First-principles data

At the r²SCAN level, c-Zr3N4 (space group I-43d) (at 300 K) shows a median group velocity of heat-carrying phonons of 3.0 km s⁻¹.
According to r²SCAN, tetragonal GeO$_2$ (germanium dioxide) (space group I-4m2) (at 300 K) has a median group velocity of heat-carrying phonons of 2.6 km s⁻¹.
At the r²SCAN level, trigonal Cs$_2$O$_6$PtTe (space group P-3m1) (at 300 K) shows a median group velocity of heat-carrying phonons along the direction of highest thermal conductivity of 7.4 km s⁻¹ and a median lifetime of the phonons responsible for heat conduction along the easiest heat-flow direction of 5.4 ps.
According to r²SCAN+rVV10, trigonal PdS$_2$O$_6$F$_2$ (palladium(II) fluorosulfate) (space group P-3) (at 300 K) has a median group velocity of heat-carrying phonons along the direction of highest thermal conductivity of 1.7 km s⁻¹ and a median lifetime of the phonons responsible for heat conduction along the easiest heat-flow direction of 6.0 ps.
At the r²SCAN+U level, CaYMo2O8 (space group I-4) (at 600 K) shows a median group velocity of heat-carrying phonons of 2.9 km s⁻¹.
According to r²SCAN+rVV10, C4H4Li2O6 (space group Cc) (at 300 K) has a median v$_g$ of heat-carrying phonons along the direction of lowest κ of 1.3 km s⁻¹.
According to r²SCAN, monoclinic LiAsO$_3$ (lithium metaarsenate) (space group C2/c) (at 300 K) has a median v$_g$ of heat-carrying phonons along the direction of lowest κ of 2.0 km s⁻¹ and a median heat-carrier lifetime in the least thermally conductive direction of 4.2 ps.
At the r²SCAN+rVV10 level, monoclinic Pt(SO$_4$)$_2$ (platinum(IV) sulfate) (space group C2/m) (at 600 K) shows a median v$_g$ of heat-carrying phonons along the direction of lowest κ of 1.0 km s⁻¹ and a median heat-carrier lifetime in the least thermally conductive direction of 2.8 ps.
At the r²SCAN level, orthorhombic CsO$_4$PPb (space group Pnma) (at 300 K) shows a median group velocity of heat-carrying phonons along the direction of highest thermal conductivity of 1.1 km s⁻¹ and a median lifetime of the phonons responsible for heat conduction along the easiest heat-flow direction of 3.1 ps.
According to r²SCAN, orthorhombic O$_6$PbRaSi$_2$ (space group Cmcm) (at 300 K) has a median v$_g$ of heat-carrying phonons along the direction of lowest κ of 1.6 km s⁻¹.
At the r²SCAN+U level, Fe(SO4)F (space group C2/c) (at 600 K) shows a median v$_g$ of heat-carrying phonons along the direction of lowest κ of 1.7 km s⁻¹ and a median heat-carrier lifetime in the least thermally conductive direction of 1.9 ps.
According to r²SCAN+rVV10, trigonal F$_2$O$_6$S$_2$Zn (space group P-3) (at 300 K) has a median v$_g$ of heat-carrying phonons along the direction of lowest κ of 1.3 km s⁻¹ and a median heat-carrier lifetime in the least thermally conductive direction of 6.4 ps.
According to r²SCAN, α-bismuth triborate (at 300 K) has a median group velocity of heat-carrying phonons along the direction of highest thermal conductivity of 2.9 km s⁻¹.
According to r²SCAN+rVV10, monoclinic O$_8$PdS$_2$ (space group C2/m) (at 300 K) has a median group velocity of heat-carrying phonons along the direction of highest thermal conductivity of 2.8 km s⁻¹ and a median lifetime of the phonons responsible for heat conduction along the easiest heat-flow direction of 4.4 ps.
According to r²SCAN, orthorhombic P$_2$O$_5$ (phosphorus pentoxide) (space group Fdd2) (at 600 K) has a median v$_g$ of heat-carrying phonons along the direction of lowest κ of 1.9 km s⁻¹.
At the r²SCAN+rVV10 level, orthorhombic PPbRbS$_4$ (space group P2$_1$2$_1$2$_1$) (at 300 K) shows a median v$_g$ of heat-carrying phonons along the direction of lowest κ of 1.2 km s⁻¹.